At the transition-state theory on r2SCAN+rVV10 level, the etch step (*Si)SiF3 + H2O(g) → *SiH + SiF3(OH)(g) (H2O breaking the last Si-Si back bond; once the site has reacted with 2 HF) on Si(110), with one H on each top Si atom (1.25 nm² cell) (remark: this method missed its lab check on barriers) shows a log10 of the elementary-step rate per free surface site in s⁻¹ from the gas at p = 1 Torr and T = 25 °C of -13.6, a log10 of the elementary-step rate per free surface site in s⁻¹ from the gas at p = 1 Torr and T = 250 °C of -7.0, a log10 of the elementary-step rate per free surface site in s⁻¹ from the gas at p = 1 Torr and T = 600 °C of -3.4 and a base-10 logarithm of the first-order rate constant in s⁻¹ for reaction of the adsorbed reactant at 25 °C of -7.8. At the transition-state theory on ωB97M-V//r2SCAN+rVV10 level, the reaction O-SiH(NMe2)2* + H2O → O-SiH(NMe2)(OH)* + HNMe2 (co-reactant's ligand exchange; following O-H* + SiH(NMe2)3 → O-SiH(NMe2)2* + HNMe2; the grafted Si is bonded to one O of the surface) on amorphous SiO2 with 4.1 OH/nm² (A = 1.45 nm² per surface cell) (remark: r2SCAN+rVV10 missed its lab check on barriers; a higher saddle may lie on the way; one patch of a glass that a learned potential made) shows a common logarithm of the barrier-crossing frequency per free site, in s⁻¹, from the gas at 1 Torr and 100 °C of 2.6, a common logarithm of the barrier-crossing frequency per free site, in s⁻¹, from the gas at 1 Torr and 200 °C of 2.7, a common logarithm of the barrier-crossing frequency per free site, in s⁻¹, from the gas at 1 Torr and 300 °C of 2.8, a common logarithm of the barrier-crossing frequency per free site, in s⁻¹, from the gas at 1 Torr and 400 °C of 2.9, a log₁₀ of the first-order rate constant for reaction from the adsorbed state, in s⁻¹, at 100 °C of 7.6 and a log₁₀ of the first-order rate constant for reaction from the adsorbed state, in s⁻¹, at 200 °C of 8.8.